DFT results

| Formula | Symmetry | Case | Method | Remark | Result |
|---|---|---|---|---|---|
| ZnAg2Ca3 | No. 123 | (110) facet, d_slab = 10.2 Å | MGGAC | - | electron work function 3.01 eV |
| Sn2RhIr3 | No. 31 | - | HSEsol+SOC | - | calculated electronic band gap 0.00 eV |
| Ga9Sr5 | No. 166 | substitutional yttrium on the strontium site (Y_Sr) (16-fold site), 1 out of 10 | r2SCAN+SOC | doubtful: it includes the strain energy of another functional's geometry | substitutional energy -0.31 eV |
| Pd5MgSrP2 | No. 123 | neutral magnesium-on-phosphorus antisite (Mg_P), cell size N_atoms = 36 | HSE06 | - | density of states within about 0.4 eV of the Fermi energy 0.241 states/eV per atom |
| CuNi2Ti | No. 123 | substitutional platinum on the nickel site (Pt_Ni), doped with 6.25% platinum | HSE06 | - | density of states within about 0.4 eV of the Fermi energy 0.297 states/eV per atom |
| SnSc2MgN4 | No. 25 | neutral nitrogen-site vacancy (V_N) (next to 2 Mg, 2 Sc and 1 Sn), cell size N_atoms = 32 | r²SCAN | - | avg. 1NN radial relaxation around the defect (+ outward, − inward) 0.087 angstrom; largest atomic shift in the host crystal 0.175 angstrom |
| Ga4SrO7 | No. 15 | substitutional arsenic on the oxygen site (As_O) (site 4 of 4), 1 out of 14 | LDA | doubtful | total magnetic moment per cell 0.500 μB; highest spin moment of any atom 0.287 μB |
| Hf4Co7Ge6 | Im-3m | La substituting for Hf, 1 in 8 | r²SCAN | - | density of states within about 0.4 eV of the Fermi energy 0.458 states/eV per atom |
| CoMn4Ti5 | No. 123 | (110) facet, d_slab = 8.3 Å | BLYP | doubtful | density of states within about 0.2 eV of the Fermi energy 1.199 states/eV per atom; spin polarisation near the Fermi level -46.78 %; highest spin moment of any atom 2.402 μB |
| Sn2Sb2STe4 | No. 164 | substitutional germanium on the antimony site (Ge_Sb), 1 out of 8 | HSE06 | - | calculated maximum gap around the Fermi energy 0.324 eV; calculated HOMO-LUMO energy gap ΔEHL 0.000 eV |
| InAgAuY | No. 216 | (110) facet, d_slab = 9.7 Å | HSE06 | - | calculated electronic band gap 0.00 eV |
| SnAl2ZnO6 | No. 146 | - | mBEEF | - | calculated maximum gap around the Fermi energy 3.399 eV; calculated HOMO-LUMO energy gap ΔEHL 3.399 eV |
| Sn2Ge5Se3Te4 | P1 | neutral Te-on-Sn antisite (next to 1 Se and 5 Te), 28-atom cell | mBEEF | - | calculated HOMO-LUMO energy gap ΔEHL 0.000 eV |
| Sn3Ge5C2 | No. 44 | (100) facet, d_slab = 7.7 Å | MS-B86bl | - | electron work function 4.32 eV |
| Pd5TiZr2 | No. 139 | - | HISS | - | density of states within about 0.4 eV of the Fermi energy 0.429 states/eV per atom |
| YZnAsO | R-3m | (11-20) surface, 3.9 Å film | HSE06 | - | valence band maximum below the vacuum level 5.07 eV |